Compound  Space group  System  Functional  Remark  Result
YNb2B6  P6/mmm  (10-10) surface, 4.7 Å film  HSE06  -  average DOS within approximately ±0.2 eV of the Fermi level 0.394 states/eV per atom
EuTiO₃Cl  C2/m  (100) slab, 9.3 Å thick  PBEsol+SOC  -  average DOS within approximately ±0.2 eV of the Fermi level 1.089 states/eV per atom; largest atomic spin magnetic moment 5.999 μB; maximum absolute local orbital moment 0.927 μB
PtCu8  I4/mmm  (001) surface, 7.3 Å film  HSE06  doubtful  average DOS within approximately ±0.2 eV of the Fermi level 0.212 states/eV per atom
Ti₂Mo₂N₃  I4/mmm  (100) slab, 4.2 Å thick  PBEsol  -  average DOS within approximately ±0.2 eV of the Fermi level 0.760 states/eV per atom
MoCo₈  I4/mmm  -  PBEsol  -  average DOS within approximately ±0.2 eV of the Fermi level 1.255 states/eV per atom; degree of spin polarisation around EF -52.68 %; largest atomic spin magnetic moment 1.287 μB
Cu6Zn5Ge  P2/m  (001) surface, 19.1 Å film  LDA  -  average DOS within approximately ±0.2 eV of the Fermi level 0.289 states/eV per atom
Zr5Ru  C2/m  (100) surface, 15.4 Å film  PBEsol  -  average DOS within approximately ±0.2 eV of the Fermi level 1.227 states/eV per atom
Au₃Ag₆In₂  -  film, in (001) orientation,, thickness ≈ 10 Å, indices referred to the ordered cell  HSE06  doubtful  average DOS within approximately ±0.2 eV of the Fermi level 0.255 states/eV per atom